First-principles data

IrAl/Hf₀.₅Zr₀.₅O₂/IrAl capacitor (polar Pca2_1 (001) film, (110) electrodes, short-circuited), 8 cation planes thick, ordered alloy, CsCl-type IrAl strained to fit the film, abrupt single-domain model, polarization counted from cubic fluorite, polarized from bottom to top, with one O moved from the film's outermost layer into the electrode at the top interface, one per 79 Å², neutral cell, planes counted from the interface that the polarization points away from by r2SCAN+rVV10 (remark: not checked against measurements; an electrode reconstructed; the defect may be spread over several sites) => out-of-plane polar displacement of cations relative to anions in cation layer 2 0.27 Å, out-of-plane polar displacement of cations relative to anions in cation layer 3 0.29 Å, out-of-plane polar displacement of cations relative to anions in cation layer 4 0.29 Å, out-of-plane polar displacement of cations relative to anions in cation layer 5 0.30 Å, out-of-plane polar displacement of cations relative to anions in cation layer 6 0.30 Å, out-of-plane polar displacement of cations relative to anions in cation layer 7 0.30 Å
slab of Pca2_1 Hf₀.₅Zr₀.₅O₂(001) in contact on both sides with the Si face of short-circuited CoSi₂(001) electrodes, 8 cation planes thick, ordered alloy, fluorite-type CoSi2 strained to fit the film, abrupt single-domain model, polarization counted from cubic fluorite, with 1/2 O removed and 1/2 F added for each outermost cation at its top interface, polarized away from the top interface, planes counted from the interface that the polarization points away from by r2SCAN+rVV10 (remark: not checked against measurements; the electrode is strained by up to 5.1%) => out-of-plane polar displacement of cations relative to anions in cation layer 2 0.29 Å, out-of-plane polar displacement of cations relative to anions in cation layer 3 0.30 Å, out-of-plane polar displacement of cations relative to anions in cation layer 4 0.30 Å, out-of-plane polar displacement of cations relative to anions in cation layer 5 0.30 Å, out-of-plane polar displacement of cations relative to anions in cation layer 6 0.31 Å, out-of-plane polar displacement of cations relative to anions in cation layer 7 0.29 Å
a shorted capacitor of polar (Pca21) Hf0.5Zr0.5O2 (111) between Rh(111) electrodes, 6 cation planes thick, ordered alloy, fcc Rh strained to fit the film, abrupt single-domain model, polarization counted from cubic fluorite, with 1/2 O removed and 1/2 N added for each outermost cation at its top interface, polarized away from the top interface, planes counted from the interface that the polarization points away from by r2SCAN+rVV10 (remark: not checked against measurements) => out-of-plane polar displacement of cations relative to anions in cation layer 2 0.18 Å, out-of-plane polar displacement of cations relative to anions in cation layer 3 0.18 Å, out-of-plane polar displacement of cations relative to anions in cation layer 4 0.18 Å, out-of-plane polar displacement of cations relative to anions in cation layer 5 0.18 Å, out-of-plane polar displacement of cations relative to anions in cation layer 6 0.24 Å
orthorhombic (Pca2_1) Hf₀.₅Zr₀.₅O₂(001) ferroelectric capacitor with W(110) electrodes at zero bias, film 8 cation planes thick, ordered alloying, bcc W at the film's in-plane lattice constant, sharp monodomain, cubic fluorite reference for P, P oriented bottom to top, one O interstitial between cation planes 1 and 2 (bottom-up count), one per 79 Å², neutral supercell, planes counted from the interface at the tail of the polarization by r2SCAN+rVV10 (remark: not checked against measurements) => out-of-plane polar displacement of cations relative to anions in cation layer 2 0.30 Å, out-of-plane polar displacement of cations relative to anions in cation layer 3 0.25 Å, out-of-plane polar displacement of cations relative to anions in cation layer 4 0.26 Å, out-of-plane polar displacement of cations relative to anions in cation layer 5 0.27 Å, out-of-plane polar displacement of cations relative to anions in cation layer 6 0.27 Å, out-of-plane polar displacement of cations relative to anions in cation layer 7 0.27 Å